Calculated properties

Co2Hf3Pt2Si5 (space group Pmm2) by MACE-MPA-0 (machine-learned potential) -> B0 177 GPa
GeTiY (space group P4/nmm) by DFT-PBEsol -> B0 94 GPa